monoclinic HfO2 in P21/c, monoclinic, Mn_Hf, charge -1, spin 2, about C1 symmetry, nucleus: O with 3 Hf at 2.06 to 2.11 Å, 2.72 Å from the atom with the most spin; PBEsol on HSE06 geometries; ¹⁷O isotropic hyperfine coupling constant: -2.44 MHz; oxygen-17 anisotropic hyperfine constant b, defined by A∥ = a + 2b: -1.15 MHz; ¹⁷O quadrupole coupling constant: 1.75 MHz; ∫(ρ↑ − ρ↓) dV over the atom's Voronoi cell: 0.022 electrons
elementary step H2O* + Br* → HBr* + OH* on β-Mo2N(001) with mixed Mo/N termination; harmonic transition-state theory on rev-vdW-DF2 (remark: this method missed its lab check on barriers; only an estimate, as no saddle converged); log10 of the forward rate constant in s⁻¹ at 200 °C, per site at unit coverages: -2.8; log10 of the forward rate constant in s⁻¹ at 300 °C, per site at unit coverages: -0.1; log10 of the forward rate constant in s⁻¹ at 400 °C, per site at unit coverages: 1.8
low-density a-InGaZnO4 model with ρ = 5.53 g·cm⁻³, O atom (bonded to 2 Ga and 1 Zn; 2.88 Å from the defect) at an O vacancy (charge 0; the missing O was bonded to 3 In and 1 Ga; nearest metals In at 2.2 Å, Ga at 2.2 Å, In at 2.4 Å, In at 2.8 Å and In at 3.0 Å); LAK on r2SCAN geometries (remark: such values missed their lab check; a learned potential made the glass); oxygen-17 quadrupolar coupling C_Q: 4.39 MHz
the reaction Co(acac)3* → Co(CH3C(O)CHC(CH2)O)(acac)2* + H* on Co/Si-terminated CoSi(100), acac: acetylacetonate; r2SCAN+rVV10//rev-vdW-DF2 (remark: the same calculation in rev-vdW-DF2 missed its lab check; the slab's lower magnetic state isn't used); activation energy from the adsorbed reactant: 0.72 eV; saddle-point energy with respect to the gaseous reactant: -1.83 eV
atomic O adsorbed on Mo(110) precovered with 1.7 (CH3)3CN per nm², 1.75 nm² cell; RPBE//rev-vdW-DF2 (remark: the same calculation in rev-vdW-DF2 missed its lab check on clean surfaces; the clean surface's cell may differ in width); coverage-induced change in adsorption energy from the clean surface (positive if weaker): -0.07 eV
diamond (C), H_C, defect charge -1, 2S = 2, H in a relaxed off-centre position, n_def = 1×10²⁰ cm⁻³, phonon-carrier scattering not included; r2SCAN + T-matrix and Boltzmann transport (remark: this method missed its lab check on dopants that give free carriers; leaves out scattering by the defect's spin or reorientation); 300 K lattice thermal conductivity with phonon MFPs boundary-limited to 20 nm: 62.6 W/mK; 300 K lattice thermal conductivity with phonon MFPs boundary-limited to 100 nm: 169 W/mK; 300 K lattice thermal conductivity with phonon MFPs boundary-limited to 1000 nm: 371 W/mK
gas-phase ion-pair formation e⁻ + AlF3(PMe3) → AlF3⁻ + PMe3⁺ + e⁻; B2GP-PLYP-D3(BJ)//ωB97X-D3(BJ) (remark: not checked against measurements); 0 K thermochemical threshold energy: 8.33 eV
2H-stacked MoS2 (P63/mmc) in which phosphorus substitutes for 2.08% of the sulfur atoms (impurity density 7.7×10²⁰ cm⁻³), charge-neutral periodic doped supercell of the layered bulk, at the pristine r2SCAN+rVV10 lattice parameters; r2SCAN+rVV10 (remark: not checked against measurements); mean linear strain ε_lin if the fixed-cell constraint were released: -0.169 %; c-axis strain ε_c for an unconstrained cell: -0.870 %; strain normal to the c axis if the cell were allowed to relax: 0.182 %; linear lattice strain per unit dopant concentration: -2.19 Å^3; calculated shift in band-gap energy when only the dopants' lattice strain is included: -0.050 eV
the gas-phase dissociative electron attachment e⁻ + nOctSH → CH3CH2CH2CH2CH2CH2CH2 + CH2SH⁻, parent molecule: 1-octanethiol; B2GP-PLYP-D3(BJ)//ωB97X-D3(BJ) (remark: not checked against measurements); 0 K thermochemical threshold energy: 2.97 eV
free-standing monolayer h-BN with a Stone-Wales defect and one adsorbed Mg atom, as adsorbed, bottom-side approach; r2SCAN+rVV10 (remark: this method missed its lab check; the atom heals the defect); z (mid-plane of the sheet = 0): -3.14 Å
gas-phase reaction SiI4 + H2S → SiI3(SH) + HI; PBE0-D3(BJ); imaginary frequency of the transition state (absolute value): 257 cm^-1; breaking S-H bond length in the transition state: 1.448 Å; breaking Si-I bond length in the transition state: 3.028 Å; r‡(I···H), forming: 2.154 Å; r‡(Si···S), forming: 2.286 Å
layered hexagonal AlN doped with 16.7 cat% Gd, held flat, Al40Gd8N48 SQS supercell, one configuration, coherent with wurtzite (0001) at +2% biaxial strain; GGA-PBEsol (remark: not checked against measurements); cell parameter a: 3.299 Å; c lattice parameter: 4.581 Å